Computed values

Within r2SCAN+rVV10, Mg incorporated on the Bi sublattice in paraguanajuatite (bismuth(III) selenide) is found to have a net atomic charge of Mg from Bader analysis, defect charge state -1 of 1.67 e.
Within r2SCAN+rVV10, a top Mg atom (originally bonded to 5 O) carrying 2 Cl and 2 CH3CN (the surface has 2 H on its O atoms) on clean MgO(100) (1.41 nm² slab cell) (remark: a state may be metastable) is found to have a Bader charge on Mg of 1.74 e, a total ligand charge from Bader analysis of -1.84 e, a displacement of the Mg atom away from the surface of 2.22 Å, a smallest bond length linking the magnesium atom to the surface of 1.97 Å and a no. of Mg-surface bonds left of 1.